Relaxed structures from a DFT study of the P vacancy at the perfect screw dislocation in InP (F-43m)

They can include metastable forms and reference structures, such as a clean host or a free molecule. Learned potentials proposed many of the starting structures, and made any amorphous part.

The defect in the dipole's cell (In288P287, charge +3), relaxed in r2SCAN:
575
Lattice="22.1075 -20.4519 2.0873 21.4886 20.4519 -2.0897 0 0 16.707" pbc="T T T"
In 31.324 10.642 -1.034
P 14.399 9.726 -0.793
P 28.908 9.819 -0.812
In 14.39 7.163 -0.702
P 26.493 6.446 -0.628
P 21.649 9.81 -0.568
In 16.809 10.584 -0.628
In 24.057 10.682 -0.618
P 16.809 13.146 -0.581
In 26.465 14.105 -0.641
P 19.249 6.379 -0.544
In 21.651 7.255 -0.533
P 24.052 13.237 -0.534
In 19.217 14.019 -0.495
In 19.27 3.828 -0.387
P 19.193 16.576 -0.314
In 21.596 17.465 -0.305
In 17.094 0.408 -0.043
In 42.377 0.423 0.04
In 24.148 0.465 -0.026
P 21.491 20.01 -0.006
P 39.976 -0.475 0.053
In 6.023 0.495 0.116
In 35.629 0.588 0.112
P 26.752 -3.801 0.421
In 14.695 -3.073 0.416
P 5.918 3.034 0.423
In 29.144 -2.914 0.508
In 37.476 3.833 0.452
P 35.007 2.969 0.605
P 12.345 -4.047 0.742
In 8.327 3.842 0.686
In 12.284 -6.563 0.818
P 8.329 6.412 0.791
P 31.64 -7.219 0.883
In 32.554 7.199 0.877
P 10.751 9.773 1.032
P 32.548 9.757 1.01
In 30.13 3.723 1.088
P 30.16 6.304 1.143
In 10.747 7.2 1.139
P 9.839 -7.256 1.182
In 34.049 -6.416 1.264
In 13.174 10.57 1.259
In 27.696 10.695 1.299
P 34.007 -3.758 1.385
P 13.229 2.89 1.383
P 15.614 6.341 1.422
P 27.699 13.254 1.409
P 11.149 -0.614 1.529
In 18.023 7.202 1.53
In 25.271 7.288 1.468
P 18.019 9.762 1.476
P 25.281 9.841 1.454
In 20.427 10.633 1.524
In 15.598 13.987 1.499
In 7.341 -2.879 1.571
P 27.728 3.01 1.556
In 15.623 3.78 1.584
P 22.869 6.413 1.561
P 20.417 13.19 1.594
In 22.825 14.065 1.575
P 4.943 -3.789 1.653
In 36.48 -3.056 1.676
P 20.487 2.969 1.731
In 22.877 3.863 1.707
P 22.789 16.617 1.767
In 27.86 0.489 1.87
P 25.466 -0.413 2.032
In 13.459 0.381 2.009
P 18.19 -0.467 2.116
In 20.571 0.426 2.067
In 2.388 0.455 2.094
P 36.379 -0.517 2.203
P 7.233 -0.359 2.182
In 38.82 0.405 2.191
P 20.81 -17.483 2.41
In 23.218 -16.598 2.418
P 23.109 -3.829 2.398
In 18.272 -3.016 2.391
P 15.877 -3.896 2.53
In 25.503 -2.951 2.457
P 38.668 2.944 2.506
In 4.723 3.873 2.529
P 23.185 -14.044 2.569
In 18.357 -13.233 2.605
In 20.744 -9.814 2.618
P 20.731 -7.257 2.563
In 23.135 -6.387 2.576
P 15.93 -14.085 2.706
In 25.594 -13.18 2.651
P 18.333 -10.681 2.668
P 25.59 -10.616 2.68
P 28.002 -7.184 2.738
In 15.887 -6.45 2.667
P 30.437 -3.753 2.727
In 11.036 -3.019 2.702
In 27.997 -9.752 2.827
P 9.552 3.122 2.847
In 13.481 -9.865 2.877
P 13.484 -7.313 2.92
In 30.418 -6.35 2.927
In 33.825 3.804 2.854
P 33.786 6.354 2.933
In 9.482 0.585 3.098
In 31.332 10.657 3.132
P 35.295 -7.312 3.328
In 8.628 -6.333 3.314
P 31.361 3.092 3.259
P 11.983 6.345 3.278
In 28.927 7.227 3.263
P 28.923 9.793 3.336
In 11.986 3.77 3.398
P 14.382 9.762 3.395
P 8.663 -3.762 3.521
P 26.509 6.421 3.531
In 14.391 7.193 3.48
In 26.461 14.094 3.527
In 32.787 -3.074 3.579
P 19.241 6.36 3.635
In 21.644 7.24 3.646
P 21.645 9.796 3.608
In 16.799 10.599 3.552
In 24.053 10.671 3.555
P 16.791 13.162 3.603
P 24.05 13.225 3.64
P 16.851 2.921 3.72
In 26.499 3.876 3.663
In 19.203 14.029 3.69
P 37.687 -3.903 3.752
In 3.705 -2.952 3.789
P 24.113 2.998 3.797
In 19.255 3.804 3.794
In 40.097 -3.027 3.875
P 19.164 16.585 3.878
In 21.571 17.471 3.883
P 21.832 -0.442 4.14
P 28.924 -0.417 4.119
In 16.895 0.385 4.146
In 24.209 0.457 4.088
In 31.099 0.777 4.107
P 40.048 -0.48 4.207
P 3.528 -0.418 4.178
In 42.435 0.427 4.205
P 21.47 20.016 4.211
P 14.459 -0.487 4.255
In 5.904 0.452 4.258
In 35.318 0.447 4.369
P 24.428 -17.452 4.488
In 19.601 -16.629 4.523
P 19.495 -3.87 4.485
In 21.887 -2.987 4.462
In 19.518 -6.423 4.648
P 26.729 -3.796 4.601
In 14.631 -3.032 4.592
P 5.943 3.015 4.603
P 19.561 -14.078 4.68
P 26.803 -14.023 4.746
In 21.974 -13.206 4.664
P 21.956 -10.649 4.709
P 17.115 -7.295 4.74
P 24.353 -7.223 4.685
In 29.135 -2.964 4.733
In 37.481 3.816 4.653
In 14.722 -13.26 4.84
In 17.123 -9.847 4.772
In 24.366 -9.785 4.754
In 26.758 -6.363 4.792
P 33.025 -0.65 4.838
In 29.211 -13.179 4.934
P 14.714 -10.716 4.925
P 29.207 -10.619 4.931
P 12.192 -3.781 4.891
P 35.064 2.939 4.857
In 8.326 3.959 4.908
In 12.229 -6.373 4.986
P 8.315 6.494 4.983
P 31.632 -7.255 5.055
In 32.566 7.238 5.073
In 31.627 -9.824 5.166
P 10.749 9.789 5.211
P 32.552 9.79 5.186
In 10.753 7.22 5.314
P 9.833 -7.23 5.357
In 34.077 -6.582 5.423
In 30.07 3.934 5.444
P 30.134 6.456 5.371
In 27.693 10.676 5.45
P 34.145 -4.051 5.513
In 13.169 10.585 5.477
P 13.211 2.828 5.593
P 15.607 6.318 5.594
In 25.281 7.271 5.632
P 18.017 9.758 5.647
P 25.281 9.824 5.621
P 27.685 13.233 5.576
In 7.363 -2.924 5.721
P 22.878 6.399 5.731
In 18.014 7.195 5.704
In 20.427 10.631 5.697
In 15.579 13.986 5.694
In 22.832 14.068 5.747
P 4.95 -3.806 5.823
P 27.7 3.032 5.77
In 15.609 3.75 5.769
P 20.423 13.19 5.764
In 36.503 -3.077 5.863
P 20.501 2.965 5.901
In 22.895 3.847 5.88
P 22.8 16.623 5.935
In 9.454 0.548 6.049
P 18.219 -0.473 6.209
P 25.336 -0.421 6.244
In 20.607 0.42 6.194
In 27.678 0.503 6.167
P 36.582 -0.541 6.297
P 7.114 -0.419 6.311
In 38.919 0.412 6.336
In 2.379 0.454 6.319
In 13.35 0.344 6.438
In 18.269 -3.017 6.548
P 20.815 -17.482 6.584
In 23.219 -16.601 6.591
P 23.094 -3.836 6.584
In 25.485 -2.958 6.645
P 23.187 -14.047 6.744
P 20.726 -7.258 6.748
P 15.875 -3.902 6.661
P 38.702 2.939 6.687
In 4.719 3.872 6.681
In 18.355 -13.229 6.788
In 25.595 -13.181 6.83
In 20.744 -9.813 6.799
In 15.892 -6.453 6.827
In 23.13 -6.391 6.757
P 15.941 -14.093 6.902
P 18.334 -10.678 6.854
P 25.58 -10.623 6.855
P 27.978 -7.218 6.907
P 30.409 -3.828 6.892
In 13.486 -9.848 7.018
In 27.991 -9.781 6.998
P 13.479 -7.297 7.017
P 9.54 2.984 6.976
In 33.751 3.802 7.017
In 30.391 -6.398 7.094
In 11.041 -3.129 7.132
P 33.002 -0.682 7.066
P 33.775 6.358 7.119
In 31.326 10.658 7.318
P 31.33 2.982 7.446
P 11.969 6.338 7.449
In 8.607 -6.356 7.499
In 32.835 -3.202 7.502
In 11.938 3.77 7.549
In 28.886 7.317 7.482
P 28.901 9.856 7.527
P 35.272 -7.303 7.576
P 11.148 -0.614 7.615
P 14.399 9.723 7.567
P 8.613 -3.8 7.731
P 26.493 6.439 7.722
In 14.39 7.162 7.654
In 16.805 10.59 7.729
In 24.064 10.675 7.725
In 26.47 14.099 7.701
P 19.254 6.376 7.806
In 21.659 7.248 7.815
P 21.655 9.803 7.78
P 16.802 13.152 7.777
P 24.057 13.231 7.813
P 16.885 2.936 7.898
In 26.49 3.894 7.873
In 19.21 14.023 7.862
P 37.656 -3.908 7.975
In 3.718 -2.939 7.957
P 24.105 3.003 7.995
In 19.277 3.824 7.962
P 19.174 16.578 8.045
In 40.059 -3.021 8.073
In 21.579 17.463 8.053
P 21.78 -0.433 8.346
P 28.864 -0.428 8.282
In 35.178 0.348 8.26
In 17.103 0.409 8.303
In 24.165 0.463 8.321
P 14.772 -0.529 8.399
P 39.978 -0.48 8.444
P 3.615 -0.403 8.365
In 42.371 0.419 8.419
In 31.187 0.562 8.353
P 21.472 20.006 8.375
In 6.019 0.494 8.475
In 21.872 -2.98 8.643
P 24.422 -17.449 8.668
In 19.616 -16.621 8.703
P 19.475 -3.86 8.662
In 21.979 -13.206 8.839
In 19.507 -6.416 8.828
P 26.716 -3.815 8.775
In 14.699 -3.068 8.769
P 5.917 3.034 8.779
In 37.428 3.773 8.799
P 19.57 -14.074 8.856
P 26.806 -14.021 8.925
P 21.959 -10.651 8.887
In 24.366 -9.789 8.933
P 17.099 -7.283 8.921
P 24.349 -7.23 8.863
In 29.109 -2.942 8.863
In 14.707 -13.241 9.015
In 17.111 -9.839 8.952
In 26.752 -6.374 8.963
P 35.016 2.848 8.968
In 8.327 3.842 9.041
In 29.208 -13.157 9.145
P 14.692 -10.684 9.101
P 29.21 -10.598 9.121
P 12.349 -4.041 9.095
P 8.33 6.412 9.146
P 31.621 -7.228 9.238
In 12.288 -6.555 9.172
In 32.562 7.26 9.249
In 31.635 -9.806 9.35
P 10.752 9.771 9.382
P 32.558 9.809 9.37
P 9.841 -7.242 9.532
P 30.127 6.504 9.537
In 10.747 7.2 9.493
In 34.019 -6.403 9.612
In 30.134 3.98 9.556
In 13.174 10.574 9.618
P 33.978 -3.804 9.735
P 13.231 2.892 9.736
In 27.692 10.712 9.651
P 15.618 6.34 9.776
In 25.273 7.293 9.818
P 18.025 9.76 9.826
P 25.282 9.845 9.804
P 27.7 13.268 9.759
In 7.343 -2.88 9.921
P 11.153 -0.611 9.878
In 15.626 3.779 9.935
P 22.872 6.413 9.913
In 18.027 7.201 9.88
In 20.433 10.63 9.873
P 20.423 13.187 9.942
In 15.586 14.003 9.852
In 22.832 14.06 9.923
P 4.947 -3.795 10
In 36.412 -3.033 10.043
P 27.753 3.069 9.955
P 20.489 2.97 10.084
In 22.879 3.863 10.064
P 22.793 16.613 10.113
In 13.462 0.383 10.359
In 20.57 0.429 10.416
In 27.755 0.543 10.366
P 18.19 -0.464 10.467
P 36.202 -0.497 10.465
P 7.237 -0.36 10.536
P 25.401 -0.4 10.453
In 38.658 0.386 10.504
In 2.372 0.451 10.462
In 18.277 -3.012 10.745
P 20.816 -17.485 10.766
In 23.22 -16.599 10.775
P 23.103 -3.829 10.757
In 25.495 -2.946 10.82
P 38.658 2.928 10.848
P 23.184 -14.046 10.924
P 20.728 -7.26 10.919
In 23.132 -6.387 10.932
P 15.882 -3.888 10.884
In 4.721 3.872 10.885
In 18.344 -13.247 10.959
In 25.592 -13.182 11.006
P 18.331 -10.691 11.022
P 25.584 -10.619 11.034
In 20.74 -9.818 10.973
In 15.895 -6.44 11.022
P 15.928 -14.123 11.058
P 27.985 -7.191 11.087
P 30.385 -3.764 11.063
In 11.039 -3.014 11.055
In 33.79 3.815 11.125
In 13.494 -9.841 11.235
In 27.99 -9.757 11.179
In 31.412 0.605 11.171
P 9.553 3.123 11.201
P 13.492 -7.293 11.276
In 30.395 -6.352 11.274
P 33.795 6.367 11.278
In 9.486 0.586 11.45
In 31.335 10.682 11.496
P 31.36 3.122 11.598
P 11.986 6.345 11.631
P 35.291 -7.31 11.67
In 8.631 -6.326 11.667
In 28.896 7.314 11.665
P 14.387 9.761 11.748
P 28.912 9.861 11.714
In 32.723 -2.999 11.84
In 11.988 3.77 11.752
In 14.395 7.192 11.833
P 8.666 -3.756 11.873
P 26.495 6.456 11.9
In 16.804 10.598 11.899
In 24.057 10.673 11.909
P 16.798 13.163 11.943
In 26.466 14.093 11.885
In 26.493 3.911 12.03
P 19.243 6.361 11.987
In 21.646 7.242 11.998
P 21.65 9.797 11.96
P 24.054 13.227 11.991
In 19.21 14.03 12.036
P 37.656 -3.882 12.11
In 3.71 -2.958 12.138
P 16.85 2.922 12.073
In 19.253 3.805 12.145
In 40.069 -3.02 12.229
P 24.107 3.019 12.166
P 19.17 16.589 12.214
In 21.578 17.47 12.226
P 39.938 -0.471 12.538
P 3.533 -0.424 12.531
P 21.794 -0.441 12.511
In 16.892 0.386 12.496
In 24.148 0.481 12.473
P 21.456 20.016 12.539
P 14.456 -0.484 12.608
P 29.174 -0.248 12.582
In 42.356 0.42 12.56
In 5.907 0.452 12.61
In 35.095 0.385 12.685
P 24.425 -17.454 12.846
P 19.494 -3.87 12.842
In 21.885 -2.987 12.821
In 19.586 -16.642 12.869
In 14.633 -3.028 12.946
P 19.557 -14.087 13.032
In 21.968 -13.208 13.017
P 24.361 -7.213 13.041
In 19.519 -6.423 13.004
P 26.744 -3.769 12.96
In 29.117 -2.823 13.018
P 32.749 -0.61 12.969
P 5.945 3.015 12.957
In 37.463 3.795 12.977
P 26.803 -14.022 13.1
P 21.957 -10.649 13.064
In 17.127 -9.847 13.124
In 24.367 -9.778 13.108
P 17.118 -7.295 13.094
In 26.767 -6.342 13.139
P 35.052 2.908 13.122
In 14.728 -13.261 13.178
P 12.193 -3.771 13.246
In 29.212 -13.177 13.287
P 14.721 -10.715 13.277
P 29.21 -10.615 13.282
In 12.232 -6.361 13.342
In 8.328 3.961 13.262
P 8.318 6.496 13.335
P 31.639 -7.247 13.397
In 32.561 7.234 13.412
In 31.632 -9.821 13.514
P 32.554 9.787 13.539
P 10.753 9.793 13.56
P 9.836 -7.21 13.717
In 30.115 3.925 13.723
P 30.129 6.457 13.719
In 10.756 7.222 13.666
In 34.084 -6.557 13.753
P 34.122 -3.99 13.804
In 13.172 10.593 13.823
In 27.688 10.69 13.837
P 13.211 2.828 13.948
P 15.608 6.317 13.947
P 27.683 13.244 13.947
In 25.27 7.291 13.998
P 18.02 9.757 13.996
P 25.275 9.84 13.987
In 20.429 10.631 14.048
In 15.595 13.972 14.038
In 7.368 -2.924 14.074
P 27.72 3.051 14.119
In 15.609 3.75 14.123
P 22.871 6.412 14.093
In 18.016 7.195 14.056
P 20.427 13.191 14.113
In 22.837 14.069 14.099
P 4.955 -3.806 14.175
In 36.49 -3.085 14.242
In 22.878 3.862 14.239
P 20.489 2.969 14.258
P 22.807 16.624 14.281
In 9.459 0.549 14.402
In 27.63 0.517 14.527
P 18.199 -0.475 14.567
P 25.313 -0.424 14.602
In 20.578 0.425 14.559
P 36.396 -0.52 14.674
P 7.12 -0.419 14.662
In 30.989 0.371 14.72
In 38.821 0.395 14.684
In 2.37 0.453 14.661
In 13.35 0.344 14.794
P 20.797 -17.487 14.936
In 23.207 -16.608 14.944
P 23.099 -3.835 14.942
In 18.264 -3.018 14.904
P 15.871 -3.904 15.016
In 25.491 -2.96 15.005
P 38.673 2.933 15.035
In 4.718 3.873 15.033
P 23.183 -14.051 15.097
In 18.348 -13.239 15.138
P 20.729 -7.26 15.103
In 23.132 -6.391 15.113
P 15.934 -14.11 15.246
In 25.592 -13.181 15.182
P 18.333 -10.685 15.207
P 25.581 -10.621 15.208
In 20.743 -9.816 15.154
In 15.891 -6.456 15.18
P 30.384 -3.825 15.217
In 33.773 3.759 15.226
In 27.994 -9.782 15.349
P 27.978 -7.212 15.258
P 9.542 2.985 15.329
In 13.486 -9.85 15.366
P 13.478 -7.299 15.37
In 30.394 -6.425 15.439
In 11.04 -3.127 15.488
P 33.768 6.315 15.451
P 31.398 2.79 15.623
P 11.969 6.34 15.802
In 28.907 7.27 15.848
P 35.277 -7.285 15.912
In 8.607 -6.352 15.862
In 32.799 -3.532 15.858
In 11.939 3.771 15.903
P 11.148 -0.613 15.973
P 8.613 -3.797 16.089
In 26.476 3.904 16.191
P 37.69 -3.915 16.313
In 3.725 -2.939 16.307
P 16.88 2.935 16.254
P 24.097 3.004 16.344
In 40.095 -3.02 16.419
P 29.154 -0.416 16.492
P 3.619 -0.401 16.703
P 21.768 -0.433 16.698
P 14.767 -0.533 16.758
P 24.418 -17.45 17.019
P 19.473 -3.863 17.015
In 21.869 -2.981 16.998
In 19.601 -16.631 17.054
P 19.564 -14.081 17.208
In 21.976 -13.208 17.192
P 21.962 -10.651 17.24
P 24.364 -7.223 17.217
In 19.503 -6.419 17.18
P 26.807 -14.019 17.276
In 14.696 -13.256 17.349
In 17.106 -9.847 17.301
In 24.37 -9.784 17.288
P 17.096 -7.289 17.273
In 26.77 -6.365 17.325
In 29.21 -13.154 17.498
P 14.686 -10.698 17.45
P 29.216 -10.592 17.473
In 31.644 -9.806 17.703
